DFT results

According to rev-vdW-DF2, Al(C2H5)3 adsorbed on Al-terminated γ-TiAl(110) precovered with 3.7 N(CH3)2 per nm² (1.37 nm² cell) (remark: it may split as it lands) has a net Bader charge of the adsorbate of -0.02 e, a ΔΦ (after minus before adsorption) of 0.06 eV and a highest harmonic wavenumber of the adsorbate of 2980 1/cm.
According to rev-vdW-DF2, CH2CH2I adsorbed on Ir(111) precovered with 2.9 CH2CHCH2 per nm² (1.03 nm² cell) (remark: the layer rearranges into a higher form than its reference, and a lower one may exist) has a net Bader charge of the adsorbate of 0.08 e, a ΔΦ (after minus before adsorption) of -0.04 eV and a highest harmonic wavenumber of the adsorbate of 3033 1/cm.